Computed values

crystal & case & functional & remark & substitution energy of In for Si (In referenced to gas-phase InH$_3$ minus 3/2 H$_2$, Si to solid Si) [eV] & energy of the impurity at this site relative to the same kind of site 5.0 Å deep (negative means more stable here) [eV] \\
\hline
Si/Ti-terminated TiSi(210) with one Si atom 0.7 Å below the surface replaced by In & axes b < c < a, In relaxes off the site & r2SCAN+rVV10 on rescaled rev-vdW-DF2 geometries & the same calculation in rev-vdW-DF2 missed its lab check on pure metals & -0.46 & -0.70 \\